| compound | system | theory | mean distance from tellurium to its oxo oxygen atoms [Å] | mean Te–O(hydroxo) distance [Å] | d_avg(Te–OH₂) [Å] | number of hydrogen bonds donated to outer-sphere water molecules | H-bond count with outer waters (solute as acceptor) |
|---|---|---|---|---|---|---|---|
| [TeO(OH)2(H2O)2] in aqueous solution | square pyramidal, singlet | B3LYP-D4/C-PCM with 12 explicit outer waters | 1.881 | 1.993 | 2.673 | 6 | 5 |